tetragonal Hf<sub>3</sub>Zr<sub>2</sub>C<sub>2</sub>N<sub>3</sub> (I4mm), (110)-oriented surface, 4.6 Å thick layer
functional: DFT-PBEsol
surface energy: 1.88 J/m²

TaRuRhGa (I-4m2), (100) surface, 8.2 Å film
functional: DFT-PBEsol
surface energy: 2.62 J/m²

hexagonal VPdS<sub>2</sub> (P-6m2), (11-20)-oriented surface, 4.6 Å thick layer
functional: PET-OMAD-S (machine-learned potential)
surface energy: 1.23 J/m²

tetragonal Ti<sub>3</sub>WIr<sub>2</sub> (P4/mmm), (101)-oriented surface, 8.8 Å thick layer
functional: optPBE-vdW
remark: doubtful: it includes the strain energy of another functional's geometry
surface energy: 2.84 J/m²

tetragonal MgSc<sub>2</sub>Sn<sub>2</sub> (P4/mbm), (100)-oriented surface, 11.1 Å thick layer
functional: DFT-PBEsol
surface energy: 1.22 J/m²

rhombohedral MgPb<sub>3</sub>S<sub>4</sub> (R-3m), (11-20)-oriented surface, 4.0 Å thick layer
functional: hybrid DFT (HSE06)
surface energy: 0.15 J/m²

rhombohedral Fe<sub>2</sub>Co<sub>3</sub> (R-3m), (10-11)-oriented surface, 8.5 Å thick layer
functional: optPBE-vdW
remark: not the ground state; doubtful: it includes the strain energy of another functional's geometry
surface energy: 2.44 J/m²

rhombohedral Fe<sub>2</sub>O<sub>3</sub> (R-3c), (10-11)-oriented surface, 5.8 Å thick layer
functional: DFT-PBEsol
surface energy: 1.69 J/m²
observed: Fe2O3 (haematite, R-3c): mean surface energy 1.357 J/m² (surface free energy in vacuo)

Cd3S2Te (P63mc), (10-10) surface, 7.4 Å film
functional: r2SCAN+rVV10
surface energy: 0.38 J/m²

tetragonal SrMgZnGa<sub>2</sub> (I-4m2), (100)-oriented surface, 8.7 Å thick layer
functional: DFT (r2SCAN)
surface energy: 0.96 J/m²

monoclinic AlBiS<sub>2</sub> (P2/c), (001)-oriented surface, 11.8 Å thick layer
functional: DFT-PBEsol
surface energy: 0.40 J/m²

Eu2RuH6 (Fm-3m), (110) surface, 10.4 Å film
functional: SevenNet-0 (machine-learned potential)
surface energy: 0.38 J/m²

rhombohedral ordered Ag<sub>3</sub>In<sub>0.5</sub>Al<sub>0.5</sub> (R-3), (11-20)-oriented surface, 3.8 Å thick layer
functional: r2SCAN+SOC
surface energy: 0.97 J/m²

SrRh2As2 (P21/c), (001) surface, 4.2 Å film
functional: DFT (r2SCAN)
surface energy: 0.96 J/m²

Au6CuSn12 (R-3), (10-11) surface, 7.7 Å film
functional: DFT-PBEsol
surface energy: 0.63 J/m²

PdNi2P (Cmcm), (001) surface, 6.5 Å film
functional: r2SCAN+rVV10
surface energy: 2.34 J/m²

tetragonal Pb<sub>3</sub>SeTe<sub>2</sub> (P4/nmm), (100)-oriented surface, 11.3 Å thick layer
functional: SCAN+rVV10
remark: doubtful: it includes the strain energy of another functional's geometry
surface energy: 0.39 J/m²

tetragonal Hf<sub>2</sub>TiGa<sub>2</sub> (P4/mbm), (100)-oriented surface, 6.9 Å thick layer
functional: PET-OMat-S (machine-learned potential)
surface energy: 2.08 J/m²

tetragonal ordered Zr<sub>0.8</sub>Ti<sub>0.2</sub>C (I4/mmm), (110)-oriented surface, 4.6 Å thick layer
functional: DFT-PBEsol
surface energy: 1.83 J/m²

tetragonal HfTiAuCu (P4mm), (110)-oriented surface, 9.3 Å thick layer
functional: hybrid DFT (HSE06)
remark: doubtful: it includes the strain energy of another functional's geometry
surface energy: 1.80 J/m²

cubic RuPdGa<sub>2</sub> (Fm-3m), (110)-oriented surface, 6.4 Å thick layer
functional: r2SCAN+SOC
remark: doubtful: it includes the strain energy of another functional's geometry
surface energy: 1.31 J/m²

hexagonal NaFeH<sub>3</sub> (P6<sub>3</sub>/mmc), (11-20)-oriented surface, 5.0 Å thick layer
functional: PBEsol+SOC
surface energy: 0.41 J/m²

tetragonal Hf<sub>2</sub>NiZnN (P4/nmm), (101)-oriented surface, 13.0 Å thick layer
functional: r2SCAN+rVV10
remark: doubtful: it includes the strain energy of another functional's geometry
surface energy: 2.20 J/m²

IrBiSe (P213), (001) surface, 9.4 Å film
functional: DFT-PBEsol
surface energy: 1.02 J/m²